Calculated properties

According to r2SCAN+rVV10, SnCu2TlBr8 (P-1, no. 2) has a net spin moment of 0.00 μB per atom.
According to r2SCAN+rVV10, ULiCsSe3 (Cmcm, no. 63) has a net spin moment of 0.00 μB per atom.
According to r2SCAN+U, K3CrO4 (Fmm2) has a net spin moment of 0.00 μB per atom.
According to r2SCAN+U, Fe7(AsO4)6 (P-1) has a net spin moment of 0.00 μB per atom.
According to r2SCAN+U+rVV10, NiAg6Cl12 (R-3, no. 148) has a net spin moment of 0.09 μB per atom.
At the DFT-r2SCAN level, full-Heusler CrCo2Ge shows a net spin moment of 1.00 μB per atom.
According to r2SCAN+U, ZrMn2F8 (I-4, no. 82) has a net spin moment of 0.00 μB per atom.
According to r2SCAN+rVV10, U2Tl3CsTe6 (C2/m, no. 12) has a net spin moment of 0.00 μB per atom.
At the r2SCAN+U level, Sc2AlMoO6 (R3) shows a net spin moment of 0.00 μB per atom.
According to DFT-r2SCAN, NpNa2O2Cl4 (C2/m, no. 12) has a net spin moment of 0.11 μB per atom.
According to DFT-r2SCAN, Y4Fe7Ge6 (Im-3m) has a net spin moment of 0.00 μB per atom.
According to r2SCAN+rVV10, C18H20MnN4O8 (P-1) has a net spin moment of 0.10 μB per atom.
According to r2SCAN+U, CrLiFr2F6 (P-3m1, no. 164) has a net spin moment of 0.30 μB per atom.
At the r2SCAN+U level, Mg30AlVO32 (P4/mmm) shows a net spin moment of 0.05 μB per atom.
According to DFT-r2SCAN, AuNiMn (Imm2, no. 44) has a net spin moment of 0.00 μB per atom.
According to DFT-r2SCAN, Mg6ScY (P4/mmm, no. 123) has a net spin moment of 0.00 μB per atom.
At the DFT-r2SCAN level, Pt8Ni (I4/mmm, no. 139) shows a net spin moment of 0.32 μB per atom.
According to DFT-r2SCAN, PdRhMnGe (I-4m2, no. 119) has a net spin moment of 0.00 μB per atom.
According to r2SCAN+U, NpMnNa2Cl8 (P2/m, no. 10) has a net spin moment of 0.67 μB per atom.
According to DFT-r2SCAN, Cr5V3 (P4/mmm, no. 123) has a net spin moment of 0.08 μB per atom.
At the r2SCAN+U+rVV10 level, VBr4 (P-42m, no. 111) shows a net spin moment of 0.00 μB per atom.
According to r2SCAN+U, CsNiPO4·6H2O (F-43m, no. 216) has a net spin moment of 0.08 μB per atom.
According to DFT-r2SCAN, Hf2Ti3As2 (C2/m) has a net spin moment of 0.00 μB per atom.
At the r2SCAN+U level, NaV(HPO4)2 (C2/c) shows a net spin moment of 0.00 μB per atom.
According to DFT-r2SCAN, NiPdPtIn (F-43m) has a net spin moment of 0.00 μB per atom.
According to DFT-r2SCAN, ordered ScIn0.25Al0.75 (Pmma, no. 51) has a net spin moment of 0.00 μB per atom.
At the DFT-r2SCAN level, Am2Ca3Sb3O14 (C2/m, no. 12) shows a net spin moment of 0.50 μB per atom.
According to DFT-r2SCAN, Sn2Cu2La3 (Immm, no. 71) has a net spin moment of 0.11 μB per atom.
At the r2SCAN+U level, MnAgF6 (I4/mmm, no. 139) shows a net spin moment of 0.00 μB per atom.
At the r2SCAN+rVV10 level, U2PaTl2Se6 (C2/m, no. 12) shows a net spin moment of 0.64 μB per atom.
At the r2SCAN+U level, CaMnSiO5H (P212121, no. 19) shows a net spin moment of 0.44 μB per atom.
According to DFT-r2SCAN, GaZn3Ni12 (P4/mmm, no. 123) has a net spin moment of 0.34 μB per atom.